Compound & Case & Functional & Remark & Result \\
\hline
bare cubic TaN(100), distorted & MoO2Cl2 adsorbed on a full inhibitor layer of aniline (bound by aniline → C6H6N* + ½ H2; 3.9 per nm²), less one molecule per cell,, lateral cell area: 1.54 nm² & transition-state theory on optB88-vdW//r2SCAN+rVV10 & not checked against measurements; its electronic state is in doubt; the ideal slab's distortion is peculiar to this cell; with estimated vibrations & Arrhenius E$_a$ for molecular desorption at 400 °C 5.35 eV; log10[k$_{des}$,mol (s⁻¹)] at 250 °C -31.7; log10[k$_{des}$,mol (s⁻¹)] at 400 °C -20.2; log10[k$_{des}$,mol (s⁻¹)] at 550 °C -13.0 \\
W(110) (clean surface) & reaction Ta(NtBu)(NMe2)3 → Ta(NtBu)(NMe2)2* + NMe2* (Ta(NtBu)(NMe2)3 = (tert-butylimido)tris(dimethylamido)tantalum) at a full inhibitor layer of butanethiol (bound by BuSH → C4H9S* + ½ H2; 6.1 per nm²), less one molecule per cell,, 1.48 nm² periodic slab, gas held at 10 Pa & transition-state theory on optB88-vdW//r2SCAN+rVV10 & not checked against measurements; from a constrained structure, not a true saddle; the reference layer relaxed to a lower form; with estimated vibrations & log10 of the forward rate constant from the adsorbed state (s⁻¹) at 250 °C -48.6 \\
bare Ru(0001) & bis(cyclopentadienyl)dimethylhafnium adsorbed on a full inhibitor layer of bis(dimethylamino)dimethylsilane (bound by SiMe2(NMe2)2 → SiC6H17N2* + ½ H2; 1.9 per nm²), less one molecule per cell,, 1.57 nm² cell & transition-state theory on r2SCAN+rVV10 & not checked against measurements; with estimated vibrations & Arrhenius E$_a$ for molecular desorption at 250 °C 1.72 eV; lg(A/s⁻¹) for desorption of the undissociated molecule, T = 250 °C 20.3; log10[k$_{des}$,mol (s⁻¹)] at 150 °C -0.2; log10[k$_{des}$,mol (s⁻¹)] at 250 °C 3.8; log10[k$_{des}$,mol (s⁻¹)] at 350 °C 6.4 \\
pristine (100) surface of TiN & reaction [CH3O]* + Mo(CO)6 → [CH3O]Mo(CO)5* + CO at a full inhibitor layer of trimethoxy(propyl)silane (bound by Si(nPr)(OMe)3 → SiC5H13O2* + CH3O*; 1.7 per nm²), less one molecule per cell,, 1.78 nm² periodic slab, gas held at 10 Pa & transition-state theory on optB88-vdW//r2SCAN+rVV10 & not checked against measurements; an upper limit; with estimated vibrations & lg of the reactive collision probability at the surface at 250 °C 0.0 \\